DFT results

Sb2ZrO5 [Cmc21] by SevenNet-0 (machine-learned potential) => bulk modulus 32 GPa
Mn3PtN [P-4m2] by rev-vdW-DF2 => density of states within about 0.4 eV of the Fermi level 0.859 states/eV per atom, largest spin moment on one atom 2.749 μB
rucklidgeite (PbBi2Te4) [R-3m] by r2SCAN+rVV10 (remark: without LO-TO splitting) => highest zone-center phonon frequency 143 cm⁻¹
Hf2SnC MAX phase [P63/mmc] by SevenNet-0 (machine-learned potential) => lowest optical phonon at the zone centre (negative if imaginary) 36.28 cm⁻¹
Sc3InN4 [Pm-3m], -3% uniaxial strain along [111] by WC => calculated band gap 0.34 eV
orthorhombic VFeRhPt [Pmmm], uniaxial strain ∥ [001]: +1% by optB88-vdW (remark: doubtful) => density of states within about 0.2 eV of the Fermi level 0.564 states/eV per atom, mean Fermi velocity 3.577 10⁵ m/s, spin polarisation near the Fermi level -70.03 %, largest spin moment on one atom 2.702 μB
monoclinic ordered ZnS₀.₄Se₀.₂Te₀.₄ [Cm], under biaxial strain of -1% in the (001) plane by SevenNet-0 (machine-learned potential) => energy relative to the unstrained cell 1.030 meV/atom, mean in-plane stress, positive in tension -0.676 GPa
monoclinic ordered Cs₀.₅Na₀.₅InO [Cm] by r2SCAN => hole mass (harmonic mean over directions) 2.370 m_e
trigonal TiMnTe₄ [P-3m1], applied [11-20]–[0001] shear of +1.5% by rVV10 => density of states within about 0.2 eV of the Fermi level 0.628 states/eV per atom, spin polarisation near the Fermi level -13.57 %, largest spin moment on one atom 3.007 μB, energy relative to the unstrained cell 0.269 meV/atom, shear stress 0.206 GPa
hexagonal Y₃CoAl₃Si₂ [P-62m] by SG4 => lowest optical phonon at the zone centre (negative if imaginary) 140.7 cm⁻¹
tetragonal Nb₃Au₂ [I4/mmm], uniaxial strain ∥ [100]: +3% by r2SCAN (remark: without LO-TO splitting) => highest zone-center phonon frequency 244 cm⁻¹
orthorhombic ordered Cd₀.₂Zn₀.₈Se₀.₈Te₀.₂ [Imm2] by mBEEF (remark: doubtful: it includes the strain energy of another functional's geometry) => formation energy -0.67 eV per atom
orthorhombic ordered In₀.₂₅Al₀.₇₅P₀.₅Sb₀.₅ [Amm2] by PBEsol => volume 25.8 Å³ per atom
RbNaLi2Se2 [P4mm], on the lattice of RbNaLi2S2 by DD-PBE0 => calculated smallest direct gap 3.697 eV
SrNiSO6 [P312] by MACE-MPA-0 (machine-learned potential) => shear modulus (Hill average) 46.70 GPa, Young's modulus (Hill average) 121.5 GPa, elastic constant C11 232.3 GPa, elastic constant C12 93.52 GPa, elastic constant C13 43.93 GPa, elastic constant C33 138.4 GPa
trigonal LaAg₂InO₄ [P-3m1] by PET-OMAD-S+D3(BJ) (machine-learned potential) => volume 16.3 Å³ per atom
orthorhombic ordered Ga₀.₅Al₀.₅Sb [Pmc2₁] by r2SCAN => density 4.844 g/cm³, mean distance to the nearest neighbour 2.658 Å, lattice constant a 4.343 Å, lattice constant b 7.508 Å, lattice constant c 7.154 Å, mean distance from the Sb site to its 4 nearest neighbours 2.666 Å
tetragonal LaPtZnAl₂ [I4mm] by vdW-DF-C09 => formation energy -0.75 eV per atom
orthorhombic Al₃Ni₂ [Immm], under biaxial strain of -1% in the (100) plane by HSE06 (remark: doubtful: it relaxed to a cell whose proportions differ from the given one's by over 8%) => density of states within about 0.2 eV of the Fermi level 0.269 states/eV per atom, energy relative to the unstrained cell 1.153 meV/atom, mean in-plane stress, positive in tension -1.659 GPa
monoclinic Ba₂SrAl₂As₄ [C2/m] by HLE17 (remark: doubtful) => hole mass (harmonic mean over directions) 0.701 m_e
tetragonal XeBr₂ [I4/mmm] by MGGAC => calculated band gap 3.00 eV
ZnFeSb [P4/nmm] by HSE06 (remark: doubtful: a missing or small moment may come from starting with too little spin, or none) => density of states within about 0.2 eV of the Fermi level 0.351 states/eV per atom
orthorhombic Cd₂HgSTe₂ [Imm2] by PBEsol => shear modulus (Hill average) 14.02 GPa, Young's modulus (Hill average) 38.22 GPa, Poisson's ratio (Hill average) 0.363, longitudinal speed of sound in a polycrystal 3.196 km/s, transverse speed of sound in a polycrystal 1.483 km/s, elastic Debye temperature 158.4 K
tetragonal NbNiGe [P4/nmm] by HSE06 (remark: doubtful: the k-mesh, or the interpolation on it, may be too coarse) => density of states within about 0.4 eV of the Fermi level 0.575 states/eV per atom